DFT results

Within r²SCAN, Ba2SmMgN3 (space group C2/m) is found to have an E_form of -0.94 eV per atom.

Within r²SCAN, Cu3RuO5 (space group P2/m) is found to have an E_form of -0.87 eV per atom.

Cr3S4 (space group Cmcm) was studied in r²SCAN, where its E_form equals -0.91 eV per atom. As measured, Cr3S4 (brezinaite, C2/m) has a formation enthalpy of -599.2 kJ/mol (298.15 K).

GeSb2O7 (space group C2221) was studied in r²SCAN+rVV10, where its E_form equals -1.59 eV per atom.

TaOsC (space group P3m1) was studied in r²SCAN, where its E_form equals 0.07 eV per atom.

Si3As16 (space group I-42d) was studied in r²SCAN, where its E_form equals -0.01 eV per atom.

SrFe2Si2 (space group I4/mmm) was studied in r²SCAN, where its E_form equals -0.26 eV per atom.

ZrTa2C2 (space group R-3m) was studied in r²SCAN, where its E_form equals -0.80 eV per atom.